Calculated properties

Within DFT (PBEsol), gamma-titanium monoaluminide [#123] is found to have a bulk elastic modulus of 120 GPa. As measured, TiAl (γ, P4/mmm) has a bulk modulus of 110 GPa (298 K).